MS-B86bl run on Ta2Co2Al [P4/mbm], +1.5% biaxial strain in the (001) plane finished: volume = 14.4 A^3/atom
r²SCAN run on Cd4Se2STe [I-42m] finished: enthalpy of formation = -0.70 eV atom⁻¹